Calculations on an Al substitutional on Ni (Al_Ni) in NiCuSb2 in P-3m1 (dopant: Al, 25%) with r2SCAN yield a lattice constant a of 4.134 Å, a lattice constant c of 5.134 Å, a mean distance from the doped site to its 8 nearest neighbours of 2.724 Å and a change in volume per atom of 4.152 %.
Calculations on a neutral Se-on-Sn antisite (Se_Sn) (site 4 of 4) in ordered SnS1.75Se0.25 in P1 (cell size N_atoms = 24) with r2SCAN+D3(BJ) yield a mean outward shift of the defect site's first shell of neighbours of -0.017 Å and a largest shift of a host atom of 0.041 Å.
With PBE, we obtain for Hg6S5I in P1 (distant dopant pair) a theoretical widest gap near the Fermi level of 1.817 eV and a theoretical gap between filled and empty levels of 1.817 eV.
With PBEsol, we obtain for ZnAl3C3 in R3m a volume of 12 Å³/atom.
With r2SCAN, we obtain for a neutral P vacancy (V_P) (next to 4 Ga) in InGa2P3 in P3m1 (cell size N_atoms = 24) (remark: doubtful: the moment doesn't fit the electron count, so bands are partly filled on this k-mesh) a net spin moment of the cell of 0.776 μB and a largest spin moment on one atom of 0.071 μB.
With rev-vdW-DF2, we obtain for a neutral interstitial H atom (H_i) in Ta2PdS6 in C2/m (cell size N_atoms = 27) a largest shift of a host atom of 0.106 Å.
Calculations on AlBiFe2O6 in R3 with PBEsol yield a lattice constant a of 5.198 Å and a lattice constant c of 13.86 Å.
Calculations on the (11-20) Cd2HgZn2S5 surface in R3m (film thickness 4.1 Å) with PBE yield a surface energy of 0.2 J/m2.
Calculations on the (11-20) CoAgAl surface in P3m1 (film thickness 5.6 Å) with r2SCAN yield a work function of 4.2 eV.
With PBEsol, we obtain for a neutral Ga-on-Se antisite (Ga_Se) in a sheet of GaSe (gallium(II) selenide) (cell size N_atoms = 32) (remark: doubtful) an ionization energy of 4.8 eV.
With WC, we obtain for Y2CoAgSb2 in R3m a theoretical smallest direct gap of 0.845 eV.
Measurements on undoped Si3N4 (amorphous) find a band gap of 5.0 eV (298 K). Calculations on a neutral Si vacancy in willemite-II Si3N4 in I-43d (28-atom cell) with LDA yield a theoretical widest gap near the Fermi level of 3.318 eV and a theoretical gap between filled and empty levels of 0.000 eV.
Calculations on a neutral Fe vacancy (V_Fe) in R-phase BFO (cell size N_atoms = 30) with RPBE yield a net spin moment of the cell of 0.000 μB and a largest spin moment on one atom of 3.791 μB.
With PBEsol, we obtain for the (11-20) GaAlNP surface in P3m1 (film thickness 5.2 Å) a surface energy of 0.8 J/m2.
With PBE+D3(BJ), we obtain for BiAsSb2S2Te4 in Cm (remark: doubtful: the gap is so narrow that the bands may be inverted) a hole mass (harmonic mean over directions) of 0.250 m_e.
Calculations on a neutral H interstitial in GeC2Si5 in Amm2 (32-atom cell) with PBEsol yield a density of states within about 0.4 eV of the Fermi level of 0.199 states/eV per atom.